DFT results

Within r2SCAN meta-GGA, F migration by the interstitial mechanism in bixbyite In2O3 (Ia-3) (path: the lowest for long-range travel, charge -1) (remark: not checked against measurements) is found to have a migration barrier at a hydrostatic volumetric strain of -1.5% of 1.792 eV, a migration barrier at a hydrostatic volumetric strain of +1.5% of 1.747 eV, a lowest migration barrier over all orientations under -2% biaxial strain in the (001) plane of 1.616 eV, a lowest migration barrier over all orientations under +2% biaxial strain in the (001) plane of 1.610 eV, a diffusion barrier for the most favourable orientation under uniaxial [110] loading, strain -1% of 1.757 eV and a diffusion barrier for the most favourable orientation under uniaxial [110] loading, strain +1% of 1.731 eV.
Within LDA on r2SCAN+rVV10 geometries, a substrate-free Hf0.5Zr0.5O2 film 6 cation layers thick, cut parallel to the (101) plane of the tetragonal P42/nmc crystal (indexed on a 3.6 × 3.6 × 5.2 Å cell, Hf and Zr in alternate planes, bare, doped with 2 N for O and 1 O vacancy per 45 Å² cell, dopants in the outermost cation layer) (remark: not checked against measurements; the doped film is only metastable) is found to have an E_sol (NH3 in, H2O out) of 2.651 eV per N and a doping-induced shift of the dopant-side vacuum level relative to the far-side vacuum level of 0.16 eV.
the reactant complex of the gas-phase reaction HfCpCl3 + Si(OSiH3)3 → HfCpCl2 + SiCl(OSiH3)3 (doublet; second reactant: a molecular model of an E′ centre, which is a threefold Si with an unpaired electron; surface modeled: silica) was studied in r2SCAN-D4//ωB97X-D3(BJ) (remark: not checked against measurements; strong spin-orbit coupling is left out), where its H(298 K) − ΣH(free reactants, 298 K) equals -52.0 kJ mol⁻¹.
Within CCSD(T)//ωB97X-D3(BJ), the gas-phase dissociative ionization e⁻ + IrMeCl3 → IrCl3 + CH3⁺ + 2 e⁻ (remark: not checked against measurements) is found to have a thermochemical threshold at 0 K of 12.07 eV.
The reaction PH3 → PH2* + H* on amorphous Al2O3 with 7.2 OH/nm² (1.11 nm² cell, gas at 10 Pa) was studied in transition-state theory on r2SCAN+rVV10 (remark: this method missed its lab check on sticking probabilities; includes a surface proton's move; one patch of a glass that a learned potential made; the slab has a lower form; with estimated vibrations), where its log10 of the frequency factor for reaction of the adsorbed molecule in s⁻¹ at 250 °C equals 12.3 and its log10[k(250 °C)/s⁻¹] for the adsorbed precursor state reacting equals -10.1.
Within r2SCAN+rVV10//rev-vdW-DF2, the elementary step *Co(tmeda)Cl2 + *Al(CH3)2 → *Co(tmeda)Cl + *Al(CH3)2Cl on CoAl(110) (Al/Co-terminated) (tmeda: tetramethylethylenediamine) (remark: this method puts whole depositions too far uphill; the energy of spin polarization is rev-vdW-DF2's; the slab's lower magnetic state isn't used) is found to have a ΔrE for separately adsorbed species of -0.88 eV.
O replacing Te at a full screw dislocation in CdTe (cadmium(II) telluride) (F-43m, #216) (Burgers vector 1/2⟨110⟩, line along ⟨110⟩, core structure: shuffle set, in the middle of a six-membered ring, one defect per 18.5 Å of line) was studied in HSE06 on r2SCAN geometries (remark: the same calculation in r2SCAN missed its lab check in Si), where its binding energy to the dislocation in charge state 0 (positive = attractive) equals 0.76 eV.
Interstitial B in 4H-SiC (P63mc) (4H polytype, charge +1) was studied in HSE06 (partly with r2SCAN force constants) + T-matrix (remark: not checked against measurements; the defect's scattering is probably a little low; a weak resonance can come from the cell's size; from a small supercell, whose images affect the defect strongly), where its ν_res for phonon scattering equals 6.7 THz.